Simulation summary

compound & case & method & remark & q_Bader(Hf) with the core hole (hole charge included) [e] \\
\hline
hydroxylated m-HfO2(-111) slab with 2.3 singly coordinated and 2.3 bridge-bonded OH groups per nm² of surface & surface Hf atom (bonded to 6 O, and to Cl of the adsorbate; 1.5 Å below the adsorbate-free surface's top heavy atom) beside intact adsorbed SiCl2, adsorbed at an areal density of 0.76/nm² & r2SCAN on r2SCAN+rVV10 geometries & at best metastable, as a reacted form is lower; less sure, as electrons probably drifted into a level that the hole pulls down & 2.77 \\